First-principles data

rev-vdW-DF2 on r2SCAN+rVV10 geometries gives Zn/1H-MoTe2 free-standing monolayer with one Te2 double vacancy, both Te atoms of a column removed (one Zn atom) (remark: the same calculation in r2SCAN+rVV10 missed its lab check; at its deepest site the atom has taken the place of one Mo, which it pushed off) an E_b at the lowest-energy site, relative to the free atom (positive = bound) of 0.51 eV and an energy at the most stable site relative to an adatom on the pristine sheet of -0.36 eV.

RPBE on rescaled r2SCAN geometries gives interstitial B paired with Cu substituting for Mo in Mo [#229] (108-site supercell, pair separation 3.51 Å, 2 common host neighbors, B coordinated by 6 Mo) (remark: not checked against measurements; the interaction reaches far, so further shells and periodic images may matter) an E_b (positive if bound) of 0.117 eV.